DFT results

When Rb2LiVBr6 in No. 12 is calculated with r2SCAN + spin-orbit coupling, the orbital moments (spins along [0 1 −0.06], V) is -0.027 μB and the orbital moments (spins along [0.09 0.05 1], V) is -0.034 μB.
We ran r2SCAN + spin-orbit coupling on CoPd in No. 51 and found that its orbital moments (spins along c, Pd) is 0.031 μB and its orbital moments (spins along b, Pd) is 0.029 μB.
We ran r2SCAN + spin-orbit coupling on Zr6FeZn in No. 139 and found that its orbital moments (spins along c, Fe) is 0.036 μB and its orbital moments (spins along a, Fe) is 0.039 μB.
We ran r2SCAN + spin-orbit coupling on Ta5VFe4 in No. 123 and found that its orbital moments (spins along c, V) is -0.111 μB and its orbital moments (spins along [110], V) is -0.088 μB.